Calculated properties

When lanthanum aluminate/Ba₀.₅Sr₀.₅GeO₃ on LaAlO₃(001) is calculated with a dielectric-dependent hybrid+SOC, the valence-band offset (first layer minus the second layer) is 0.037 eV, the calculated energy gap of the first layer is 5.680 eV and the calculated energy gap of the second layer is 2.038 eV. We ran a dielectric-dependent hybrid+SOC on potassium tantalate/LaSc₀.₇₅Lu₀.₂₅O₃ on KTaO₃(001) and found that its valence-band offset (first layer minus the second layer) is -0.454 eV, its calculated energy gap of the first layer is 3.775 eV and its calculated energy gap of the second layer is 6.034 eV. When β-AlIn₀.₅Ga₀.₅O₃/β-Ga₂O₃ on β-AlIn₀.₅Ga₀.₅O₃(001) is calculated with a dielectric-dependent hybrid+SOC (remark: this method failed a lab check: barrier for holes), the valence-band offset (first layer minus the second layer) is -0.022 eV. We ran HSE06+SOC on In₀.₅₆₂₅Al₀.₄₃₇₅P/germanium on Ge(110) and found that its valence-band offset (first layer minus the second layer) is -1.249 eV, its calculated energy gap of the first layer is 2.101 eV and its calculated energy gap of the second layer is 0.716 eV. We ran a dielectric-dependent hybrid+SOC on LaGa₀.₇₅In₀.₂₅O₃/PbHf₀.₇₅Ti₀.₂₅O₃ on GdScO₃(001) and found that its valence-band offset (first layer minus the second layer) is -0.842 eV, its calculated energy gap of the first layer is 5.513 eV and its calculated energy gap of the second layer is 2.888 eV. We ran HSE06+SOC on In0.1875Ga0.8125As/Ge0.96875Sn0.03125 on Ge(110) and found that its valence-band offset (first layer minus the second layer) is -0.534 eV, its calculated energy gap of the first layer is 1.057 eV and its calculated energy gap of the second layer is 0.579 eV. We ran a dielectric-dependent hybrid+SOC on β-Al1.5Ga0.5O3/β-AlIn0.25Ga0.75O3 on β-Al0.75Ga1.25O3(001) (remark: this method failed a lab check: barrier for holes) and found that its valence-band offset (first layer minus the second layer) is -0.194 eV. When β-Al₁.₂₅Ga₀.₇₅O₃/β-Al₁.₅Ga₀.₅O₃ on β-Al₁.₂₅Ga₀.₇₅O₃(010) is calculated with a dielectric-dependent hybrid+SOC (remark: this method failed a lab check: barrier for holes), the valence-band offset (first layer minus the second layer) is 0.078 eV. We ran a dielectric-dependent hybrid+SOC on β-Al₀.₇₅Ga₁.₂₅O₃/β-Ga₂O₃ on β-Al₀.₂₅Ga₁.₇₅O₃(010) (remark: this method failed a lab check: barrier for holes) and found that its valence-band offset (first layer minus the second layer) is 0.024 eV. When KNb₀.₅Sb₀.₅O₃/Ba₀.₅Pb₀.₅TiO₃ on Ba₀.₅Pb₀.₅TiO₃(001) is calculated with a dielectric-dependent hybrid+SOC, the valence-band offset (first layer minus the second layer) is -1.287 eV, the calculated energy gap of the first layer is 4.620 eV and the calculated energy gap of the second layer is 2.553 eV. We ran a dielectric-dependent hybrid+SOC on β-Al₁.₅In₀.₅O₃/β-Al₀.₂₅Ga₁.₇₅O₃ on β-Ga₂O₃(001) (remark: this method failed a lab check: barrier for holes) and found that its valence-band offset (first layer minus the second layer) is -0.291 eV. When bismuth scandate/SrSn₀.₅Ti₀.₅O₃ on SrSn₀.₅Ti₀.₅O₃(001) is calculated with a dielectric-dependent hybrid+SOC, the valence-band offset (first layer minus the second layer) is 1.143 eV, the calculated energy gap of the first layer is 3.548 eV and the calculated energy gap of the second layer is 5.251 eV.